Simulation summary

formula  space group  system  theory  remark  ⟨v$_F$⟩ [10⁵ m/s]
zirconium(III) nitride  P6$_3$/mmc  -1% isotropic strain within the (11-20) plane  SCAN  doubtful  4.762